PtSe4Sn, two-dimensional crystal | r2SCAN meta-GGA | valence band maximum below the vacuum level 5.8 eV